At the r²SCAN+rVV10 level, the reaction GeH3C4H9(g) → GeH2C4H9* + H* (dissociative adsorption; GeH2C4H9 goes to the Si adatom and H to the Si rest atom) at an adatom and the nearest rest atom (bare Si and bare Si) on clean Si(111)-2x2, adatom model (surface supercell of 1.54 nm²) shows a transition-state interatomic distance of the Ge–Si bond made in the reaction of 2.95 Å, a transition-state interatomic distance of the H–Si bond made in the reaction of 1.91 Å, a R(Ge-H) in the transition-state geometry, bond broken of 1.73 Å and a lower bound on the imaginary frequency of the transition state of 703 1/cm.